Simulation summary

[AM05] As1 Cu1 In2 Se2(100) slab [I-4m2], 8.4-Å-thick slab: EA = 4.31 eV
[DD-r²SCANH] Bi1 Cl6 Cs1 Mn1 [P312]: calculated largest gap near E_F = 6.395 eV, calculated E_LUMO − E_HOMO = 6.395 eV, maximum local spin moment = 4.674 μB
[AM05] I1 O2 Pb1 Sb1 [P21/m]: hole effective mass (harmonic mean over directions) = 1.319 m_e
[PET-MAD-S 1.6 (machine-learned potential)] Sc2 Si1 Te1 [R-3m]: bulk modulus K = 62 GPa